Simulation summary

CaSiB2O6 (space group R-3) by a learned potential, on a structure that the potential relaxed and DFT didn't => equilibrium volume V_0 from ML force field relaxation only (no DFT relaxation) 9.32 Å³ per atom, E_f (MLIP energy and geometry, not DFT-relaxed) -3.045 eV atom⁻¹, MLIP energy above competing phases (MLIP-relaxed structure, no DFT relaxation) 70 meV per atom